Within LDA, MgScAu₂Si₂ (P-6m2) is found to have a DOS near E_F (about ±0.2 eV) of 0.325 states/eV per atom. Within r²SCAN+rVV10, NbFeCoSi (F-43m) is found to have a ΔH_f of -0.36 eV atom⁻¹. BeZnTe₂ (P3m1) (-2.25% biaxial strain parallel to (0001)) was studied in HSE06, where its computed smallest direct gap equals 2.800 eV. CdZn4S3Te2 (R3m) (+1.5% biaxial strain in the (11-20) plane) was studied in PET-OMAD-S (machine-learned potential), where its mean atomic volume equals 24.1 Å^3/atom.